## AgCd3Ta6 (Amm2)
HSE06 results
ΔHf: 0.15 eV atom⁻¹

## Al4As4GaSb (I-4m2)
MS-PBEl results
ΔHf: -0.42 eV atom⁻¹